DFT results

With DFT (r2SCAN), we obtain for HfNiH in Cmcm a theoretical density of 11.95 g cm⁻³, a ΔE vs. competing phases of 82 meV atom⁻¹, a cohesive energy per atom of 4.88 eV/atom and a N(EF) of 0.41 per eV per atom. Calculations on Cs2NaGaBr6 in Fm-3m with DFT (r2SCAN) yield a net magnetic moment μ of 0.0 μB per atom. With DFT (r2SCAN), we obtain for CaCoOS in P6_3mc a theoretical density of 3.67 g cm⁻³, a ΔE vs. competing phases of -3 meV atom⁻¹ and a cohesive energy per atom of 5.02 eV/atom. With DFT (r2SCAN), we obtain for CuAuSn2 in P-3m1 a net magnetic moment μ of 0.0 μB per atom.